With PET-OMat-S (machine-learned potential), we obtain for Mn4FePtNi4 [P4mm, #99] (remark: doubtful: it relaxed to a cell whose proportions differ from the given one's by over 8%) a lowest optical phonon at the zone centre (negative if imaginary) of 64.06 cm⁻¹. With HSEsol, we obtain for Ca2SnSe4 [Cmmm, #65] a calculated smallest direct gap of 1.129 eV and a median energy of the optical transitions of 5.871 eV. With HSE06 hybrid DFT, we obtain for chromium gallium carbide MAX phase a calculated band gap of 0.0 eV. As measured, it has a band gap of 0 eV (Cr2AlC type, a metal, no gap). Calculations on Co2PdFe4 [I4mm, #107] ((110) biaxial strain, ε = +0.8%) with r2SCAN meta-GGA yield a net magnetic moment of 2.2 μB per atom. Calculations on Zn2Sn2BiAsSb2 [P1, #1] (+1.2% axial strain in the [001] direction) with DFT (PBEsol) yield a lattice constant a of 6.169 Å, a lattice constant b of 6.220 Å, a lattice constant c of 7.724 Å, a density of 6.136 g/cm³, a mean distance to the nearest neighbour of 2.583 Å and a shortest distance from Sn to its first shell of neighbours of 2.667 Å. Calculations on Mg4IrNiIn2 [P-6m2, #187] (constrained to the Mg4IrPtIn2 lattice) with HSE06 hybrid DFT yield a density of states within about 0.2 eV of the Fermi level of 0.461 states/eV per atom, a shear modulus (Hill average) of 26.48 GPa, a Young's modulus (Hill average) of 70.68 GPa, an elastic constant C11 of 125.3 GPa, an elastic constant C12 of 79.37 GPa and an elastic constant C13 of 33.33 GPa. With HSE06 hybrid DFT, we obtain for MnGa2Al6 [P-62m, #189] (under uniaxial strain of +2% in the [0001] direction, other dimensions fixed) an energy relative to the unstrained cell of 2.854 meV/atom and a uniaxial stress, positive in tension of 2.700 GPa. With MACE-MPA-0 (machine-learned potential), we obtain for UPt5Al2 [I4/mmm, #139] a lowest optical phonon at the zone centre (negative if imaginary) of 55.47 cm⁻¹.